Calculations on B2CdGeO6 [R-3, rhombohedral] with PBEsol yield a n_avg (long-wavelength limit, mean over directions) of 1.923 and a signed birefringence (nε − nω) of -0.139.

With PBEsol, we obtain for AlCuS4Zn2 [I-42m, tetragonal] a n_avg (long-wavelength limit, mean over directions) of 2.553.

With PBEsol, we obtain for N2OTi2 [Cmc21, orthorhombic] a n_avg (long-wavelength limit, mean over directions) of 2.455.

With PBEsol, we obtain for CN4Zr2 [P-3m1, trigonal] a n_avg (long-wavelength limit, mean over directions) of 2.655 and a signed birefringence (nε − nω) of 0.294.